Calculated properties

formula & symmetry & system & theory & remark & result \\
\hline
Si-substituted GaSb (F-43m, Sb-site dopant fraction 6.25%, dopant concentration 1.1×10²¹ cm⁻³) & - & periodic array of neutral dopants, at the undoped r2SCAN+rVV10 lattice, no spin-orbit coupling & HSE06 on r2SCAN geometries & not checked against measurements & valence band maximum relative to the Fermi level in the undoped crystal with the same hole density and a uniform neutralising background 0.388 eV \\
β-phase Ga₂O₃ (C2/m) at a doping level of 1.6×10²¹ cm⁻³ (Mn substituting for 4.17% of the Ga atoms) & - & periodic array of neutral dopants, site beside 6 O, at the undoped r2SCAN lattice, site symmetry m, no spin-orbit coupling & TASK on r2SCAN geometries & not checked against measurements; another form is close in energy, and other methods may prefer it & calculated centroid of the lowest majority-spin Mn-d-derived gap state relative to E_VBM 1.72 eV; calculated bottom of the lowest majority-spin Mn d level in the gap (above the valence band edge) 1.65 eV; calculated E_top of the lowest majority-spin Mn d gap level, E − E_VBM 1.78 eV; occupation of the lowest majority-spin Mn d level in the band gap 100 %; share on Mn of the lowest majority-spin Mn d level in the gap 57 % \\
Pbcn ZrO₂ (100) slab in vacuum (6 cation layers) & - & indexed on a 5.0 × 5.6 × 5.2 Å cell, in-plane lattice relaxed, with areas as cut, bare & r2SCAN+rVV10 & not checked against measurements; the Pbcn crystal isn't quite a minimum; the film left that phase as it relaxed, and what it became depends on the search & cation interlayer distance d_1,2, counted from the surface and averaged over the two sides of the slab 2.218 Å; cation interlayer distance d_2,3, counted from the surface and averaged over the two sides of the slab 2.812 Å; cation interlayer distance d_3,4, counted from the surface and averaged over the two sides of the slab 2.262 Å \\
ferroelectric orthorhombic HfO₂ & - & (Sr_Hf + Sr_Hf) complex, charge 0, spin 1, about C1 symmetry, nucleus: Hf with 7 O at 2.02 to 2.27 Å, 4.01 Å from the atom with the most spin & DD-PBE0 on HSE06 geometries & the electron may be partly the host's own & spin density integrated over the atom's Voronoi cell 0.011 electrons \\
the transition state of the gas-phase silylation NbH3Cp2 + SiH4 → NbH2(SiH3)Cp2 + H2 & - & singlet path & ωB97X-D3(BJ) & - & interatomic distance R(Nb-H) of the cleaving bond 2.09 Å; Nb–H Mayer BO (bond being broken) 0.22; interatomic distance R(H-Si) of the cleaving bond 1.73 Å; H–Si Mayer BO (bond being broken) 0.50; bond-forming Nb···Si distance 2.94 Å; Mayer bond order of the incipient Nb···Si bond 0.43 \\
amorphous-phase InGaZnO₄ & - & Ga atom (bonded to 4 O; 3.26 Å from the defect) at an O vacancy holding one H (charge -1; as H on metal; the missing O was bonded to 1 In, 2 Ga and 1 Zn; nearest metals Zn at 1.9 Å, Ga at 1.9 Å, In at 2.5 Å, Ga at 2.9 Å and Ga at 3.1 Å) & LAK on r2SCAN geometries & such values missed their lab check; a learned potential made the glass; it may ionize in a larger cell; metals trap two of the electrons, and in HSE06 such forms are almost never as stable as charge +1; includes a lasting rearrangement of the glass; the sign means little, as η is near 1 & nuclear quadrupole coupling constant C_Q of ⁷¹Ga -8.2 MHz \\
a Si vacancy near the interface of SiO2 on 4H-SiC(1-100) & - & 1.0 Å into the 4H-SiC from interface 1, at a site bonded to 3 C + 1 O & DFT-r2SCAN & one site in one model; one charge is only metastable; includes a wider rearrangement of the stack; its rebonding leaves an atom further out short of a bond; not converged with the cell's size; the same calculation in HSE06 missed its lab check & trap energy E_T − E_V for the -2/-3 transition, with E_V of 4H-SiC 3.20 eV; trap energy E_T − E_V for the -3/-4 transition, with E_V of 4H-SiC 3.07 eV \\
hydrolysis of the Si–Br bond in Si(SiH₃)₃–Br (a cluster model of halogen-etched silicon) in aqueous solution & - & 1 further explicit water, in pure water, associative path & LC-ωPBE-D3(BJ)/SMD//B3LYP-D4 & this method missed its lab check & G(reactant complex) − G(separated reactants) at 25 °C 25.7 kJ/mol; ΔG‡(TS1) vs. separated reactants (Si–O formation, 25 °C) 28.3 kJ/mol; free energy ΔG of the reaction intermediate referenced to infinitely separated reactants (adduct, 25 °C) 26.7 kJ/mol; relative free energy of the product complex (PC) at 25 °C, with the sum of the isolated reactants set to zero 29.8 kJ/mol \\
Cl-for-OH exchanged (0.7 nm⁻²) reconstructed amorphous SiO₂ with OH & - & recoil ejection of Cl from the surface, kick along the outward normal to the Cl atom, which has 1 Cl-Si bond to the surface and lies 0.81 Å below the highest atom, 1.45 nm² cell at 0 K & r2SCAN molecular dynamics & not checked against measurements; a learned potential made the glass & est. post-escape outward K.E. of Cl (recoil energy 6.207 eV) 0.01 eV; est. post-escape outward K.E. of Cl (recoil energy 6.548 eV) 0.33 eV; est. post-escape outward K.E. of Cl (recoil energy 7.335 eV) 1.23 eV \\
hexagonal GeO₂ & - & (F_O + Hf_Ge) complex, charge 0, spin 1/2, about C1 symmetry, nucleus: O with 2 Ge at 1.74 to 1.77 Å, 1.77 Å from the atom with the most spin, the lower in isotropic coupling's size of 2 such & DD-PBE0 on HSE06 geometries & this charge is never the stable one & isotropic hyperfine interaction with the oxygen-17 nucleus -62.1 MHz; ¹⁷O anisotropic hfi parameter (A∥ − a)/2 -10.6 MHz; ¹⁷O quadrupole coupling constant -7.81 MHz; spin density integrated over the atom's Voronoi cell 0.063 electrons \\
amorphous In-Zn-O with In:Zn = 5:1 & - & In atom (bonded to 5 O; 3.89 Å from the defect) at an O vacancy (charge +2; the missing O was bonded to 3 In; nearest metals In at 2.3 Å, In at 2.5 Å, In at 3.2 Å, In at 3.6 Å and In at 3.7 Å) & DFT-r2SCAN & such values missed their lab check, which had only other elements; a learned potential made the glass; includes a lasting rearrangement of the glass & nuclear quadrupole interaction constant C_Q(¹¹⁵In) 198 MHz; EFG tensor asymmetry 0.28 \\
BN & F-43m & Ge migration by the interstitial mechanism, path: the lowest for long-range travel, charge +2 & DFT-r2SCAN & a rival form or path lies close; not checked against measurements & pressure derivative of the migration barrier, dE_m/dP 0.2 Å^3; rate of change of the diffusion barrier with equibiaxial tensile strain in the (001) plane, lowest value over orientations -77 meV/%; strain derivative of the migration barrier for biaxial strain in the (001) plane (tensile positive), maximum over orientations 38 meV/%; lowest (signed) strain coefficient of the migration energy among orientations, under uniaxial tension along [110] -367 meV/%; highest change in migration barrier per unit tensile strain over all orientations, uniaxial stress along [110] 290 meV/% \\